Simulation summary

formula & case & functional & average electron effective mass m_e* from G0W0 [m₀] \\
\hline
orthorhombic bismuth(III) selenide & start: r²SCAN, carriers: electrons & G₀W₀@r²SCAN, with spin-orbit coupling where it matters, averaged at 300 K, over all directions & 0.46 \\